Simulation summary

| Crystal | Symmetry | System | Functional | Mean distance to the nearest neighbour [Å] | Mean distance from the Zr site to its 6 nearest neighbours [Å] |
|---|---|---|---|---|---|
| Zr2Se3S | Cm | on the lattice of Sn2Se3S | PBE+D3(BJ) | 2.636 | 2.672 |